First-principles data

Formula; System; Method; Remark; Charge state stable throughout the band gap of amorphous In3GaZn2O8 [e]
interstitial zinc near the interface between amorphous HfO2 and the underlying amorphous In3GaZn2O8; 2.7 Å into the amorphous In3GaZn2O8 from interface 2, bonded to 4 O at charge +2; TASK; "one site in one model; shallow levels aren't counted"; 2